First-principles data

When the reaction HfCl4 → HfCl3* + Cl* at a full inhibitor layer of benzenethiol (bound by PhSH + OH* → C6H5S* + H2O; 4.2 per nm²), less one molecule per cell, on amorphous HfO2 surface with an OH density of 6.7 nm⁻² (1.19 nm² cell) is calculated with optB88-vdW//r2SCAN+rVV10 (remark: not checked against measurements; one patch of a glass that a learned potential made), the ΔE_rxn (separated reactants → adsorbed products) is -0.53 eV. When a Ga atom (bonded to 5 O; 2.48 Å from the defect) at interstitial H (charge +1; as a hydroxyl; nearest metals Zn at 2.3 Å, In at 2.4 Å, Ga at 2.5 Å, Zn at 2.7 Å and In at 3.0 Å) in non-crystalline In–Ga–Zn oxide with [In]:[Ga]:[Zn] = 4:2:3 is calculated with DFT-r2SCAN (remark: not checked against measurements; a learned potential made the glass; includes a lasting rearrangement of the glass; without the cell's charged background, about 0.2 eV higher per unit of positive charge; with the core hole its sign may differ), the initial-state ΔBE(Ga 1s) vs. the Ga mean in the defect-free film is -0.28 eV and the change in the atom's initial-state Ga 1s binding energy on introducing the defect is -0.03 eV. When the reaction O-H* + HfCl4 → O-HfCl3* + HCl at a full inhibitor layer of 3-hexyne (bound by hexyne + H* → C6H11*; 2.7 per nm²) on amorphous MoO3 with 4.1 OH per nm² (a model of molybdenum's native oxide) (1.46 nm² cell) is calculated with HSE06-D3(BJ)//r2SCAN+rVV10 (remark: not checked against measurements; from a constrained structure, not a true saddle; one patch of a glass that a learned potential made; the products lie above the transition state), the E_TS relative to the separated reactants is -0.04 eV and the change in transition-state energy due to the inhibitor (inhibited − uninhibited, most favorable site on each) is 0.47 eV. We ran HSE06 (partly with r2SCAN force constants) + T-matrix and Boltzmann transport on vanadium at the Si position in beta-Si3N4 (charge -1, 2 unpaired electrons, no free-carrier scattering, 1e20 defects/cm³, averaged over directions) (remark: the same calculation in r2SCAN missed its lab check on dopants that give free carriers; the defect's scattering is probably a little low; leaves out scattering by the defect's spin or reorientation; this method makes the pure crystal's conductivity far too high) and found that its κ_ph at 300 K for a 20 nm phonon-boundary scattering length is 17.4 W/(m K), its κ_ph at 300 K for a 100 nm phonon-boundary scattering length is 31.9 W/(m K) and its κ_ph at 300 K for a 1000 nm phonon-boundary scattering length is 53.2 W/(m K). We ran RPBE on r2SCAN geometries on W interstitial migration in orthorhombic NiSi in Pnma, orthorhombic (axes b < a < c) (remark: not checked against measurements) and found that its diffusion barrier along [010] is 2.93 eV, its migration barrier within the (001) plane is 2.94 eV, its upper bound on the migration barrier for three-dimensional diffusion is 3.23 eV, its formation energy of the highest transition state for W migration, referenced to bulk W is 5.29 eV, its ΔE (true interstitial − most stable form, on a host atom's site) is 2.28 eV and its diffusion barrier between interstitial sites, excluding paths that rest on a host atom's site is 0.86 eV. We ran DFT-PBEsol on the band of the antisymmetric deformation of CH3 bonded to Si (2 modes per cell) at the reacting site after the step SiH3CH3(g) → SiH2CH3* + H* (at two bonded surface atoms (bare Si and bare Si)) on H/Si(110) (H-capped everywhere but the reacting site) (1.3 nm² cell) (remark: not checked against measurements; the product may have lower forms; rough, from few k-points) and found that its per-cell infrared absorption intensity summed over x and y in the surface plane is 8.3 km/mol. We ran RPBE ΔSCF on r2SCAN+rVV10 geometries on a C atom (bonded to H and 2 C; the highest in binding energy of 3 such; one of 2 alike) of gaseous ethylbenzene (PhEt) (isolated molecule) and found that its vacuum-referenced C 1s core-level binding energy calibrated against one experimental peak is 290.01 eV and its shift in C 1s core ionisation energy relative to carbon attached to 4 H in CH4 gas is -0.83 eV. When HCO adsorbed on Rh(111) precovered with 4.0 C per nm² (1.01 nm² cell) is calculated with optB88-vdW//rev-vdW-DF2 (remark: the same calculation in rev-vdW-DF2 missed its lab check on clean surfaces; an adsorbed state may be short-lived), the ΔE_ads relative to the clean surface (positive = weaker adsorption) is 0.21 eV.